DFT results

* AlSi3C3N (space group Pmm2): HSE06 calculated electronic band gap 2.2 eV
* MgCoB4 (space group Cmmm): PBEsol 300 K nanowire resistivity for a square cross section 8 nm on a side 24.8 micro-ohm cm